Task: estimate the GGA-PBEsol result for Se substituting for P in WP [I41md] (1 in 18).
Answer: density of states within about 0.4 eV of the Fermi level 0.514 states/eV per atom